{"compound": "N2 O1 Si2", "space_group": "No. 36", "system": "complex of an interstitial hydrogen atom and an oxygen-on-nitrogen antisite defect (H(i)–O(N))", "method": "hybrid DFT (HSE06)", "association energy (Fermi level in the middle of the gap, isolated defects minus complex) [eV]": 1.71, "association energy (neutral pair from neutral constituents, isolated defects minus complex) [eV]": 4.19}
{"compound": "baddeleyite-type HfO2", "system": "complex of a tantalum substitutional on hafnium and a magnesium substitutional on hafnium (Ta(Hf)–Mg(Hf))", "method": "DFT (r2SCAN)", "remark": "the host may rearrange around Mg_Hf–Ta_Hf(+1)", "metastable donor level (+1/0) above E_v [eV]": 0.40}